DFT results

decomposition step of surface-bound cyclic C(CH₂O)CHCHCHCH to cyclic C(CHO)CHCHCHCH plus adsorbed H on Rh(100) | r2SCAN+rVV10//rev-vdW-DF2 (remark: the same calculation in rev-vdW-DF2 missed its lab check) | activation energy from the adsorbed reactant 0.79 eV
baddeleyite-type HfO₂, Zr-C pair (ZrHf–CO), charge -1, spin 1/2, on the O site with 4 Hf at a mean 2.20 Å, about C1 symmetry, nucleus: O with 4 Hf at 2.13 to 2.28 Å, 2.66 Å from the atom with the most spin | r2SCAN on HSE06 geometries (remark: this charge is never the stable one) | ¹⁷O quadrupolar coupling constant C_Q -0.78 MHz | ∫(ρ↑ − ρ↓) dV over the atom's Voronoi cell 0.028 electrons
In-Ga-Zn oxide (amorphous, 1:3:6 metal atomic ratio), In atom (bonded to 6 O at 2.12 to 2.24 Å), defect-free, quenched sample 5 | r2SCAN meta-GGA (remark: such values missed their lab check, which had only other elements; a learned potential made the glass) | quadrupole coupling constant C_Q of ¹¹⁵In -97 MHz | asymmetry parameter η of the electric field gradient tensor 0.06
In-Ga-Zn oxide (amorphous, 2:1:3 metal atomic ratio), O atom (bonded to 1 In, 1 Ga and 2 Zn; 3.95 Å from the defect) at an O vacancy (charge +2; the missing O was bonded to 3 In and 1 Zn; nearest metals In at 2.1 Å, In at 2.4 Å, In at 2.7 Å, Zn at 2.8 Å and Zn at 3.4 Å) | LAK on r2SCAN geometries (remark: such values missed their lab check; a learned potential made the glass; includes a lasting rearrangement of the glass) | NQCC C_Q for ¹⁷O 1.71 MHz
CuAl2 in I4/mcm, free-standing 4.8 nm thick (110) film, 45 atomic layers, both faces Al-terminated and cut 1.35 Å above the next Al layer, 300 K, current along [001], by projection on atomic spheres | r2SCAN meta-GGA | relative contribution of atomic layer 37 from the top (aluminum) to the ballistic conductance 2.0 % | relative contribution of atomic layer 38 from the top (aluminum) to the ballistic conductance 1.0 % | relative contribution of atomic layer 39 from the top (copper) to the ballistic conductance 4.9 % | relative contribution of atomic layer 40 from the top (aluminum) to the ballistic conductance 1.0 % | relative contribution of atomic layer 41 from the top (aluminum) to the ballistic conductance 2.0 % | relative contribution of atomic layer 42 from the top (aluminum) to the ballistic conductance 0.9 %
H-covered AlN(000-1), neutral As atom on N's site, H on three top atoms in four, 1.00 nm² cell | RPBE//r2SCAN+rVV10 (remark: r2SCAN+rVV10 missed its lab check; includes a rearrangement of the surface) | segregation energy from the fifth atomic layer to the top atomic layer (a covered site) (negative if favourable) -1.61 eV | segregation energy from the fifth atomic layer to the top atomic layer (a threefold site) (negative if favourable) -3.08 eV | segregation energy from the fifth atomic layer to the third atomic layer, negative if favourable -0.25 eV
ZnF + H → Zn + HF (all species adsorbed on Pt(111)) | optB88-vdW//rev-vdW-DF2 (remark: the same calculation in rev-vdW-DF2 missed its lab check; the path's real top is probably higher; only an estimate, as no saddle converged; the top lies below the separated reactants or products) | activation energy relative to the separately adsorbed reactants 0.57 eV
the reaction SiHCl3* → SiCl3* + H* on Si-terminated CoSi2(111) precovered with 0.7 iPr-dad per nm², 1.49 nm² cell, iPr-dad: 1,4-diisopropyl-1,4-diazabutadiene | RPBE//rev-vdW-DF2 (remark: DFT didn't follow the whole path) | E_TS − E(gas-phase reactant) 0.94 eV